First-principles data

We ran DFT (PBEsol) on CaCAs₂ (R-3m) and found that its elastic constant C44 is -1.70 GPa.